| formula | symmetry | case | method | wavenumber of the lowest-lying optical phonon at the Brillouin zone centre (negative if imaginary) [cm^-1] |
|---|---|---|---|---|
| FeCoB2 | I-4m2 | - | MACE-MPA-0 (machine-learned potential) | 174.2 |
| InScY2N4 | C2/m | - | PET-MAD-S 1.6+D3(BJ) (machine-learned potential) | 118.2 |
| Mo2S2SeTe | P3m1 | - | PBE+D3(BJ) | 33.49 |
| HgTe | P3221 | +2.25% biaxial strain in the (0001) plane | PBEsol | 20.69 |
| Mg3Lu | Pm-3m | - | SevenNet-0 (machine-learned potential) | 104.9 |
| lead(II) iodide | - | 2D slab | r²SCAN | 57.76 |
| NiAs-type nickel(II) telluride | - | - | vdW-DF-C09 | 75.69 |
| HgCd2SeTe2 | P3m1 | - | revPBE+D3(BJ) | 13.49 |